DFT results

We ran HSE06+D3(BJ) on CuNiC4N4 (Cmcm, no. 63) and found that its largest spin moment on one atom is 0.737 μB. When FeLiO6Cl (P312, no. 149) is calculated with TM, the largest spin moment on one atom is 1.599 μB.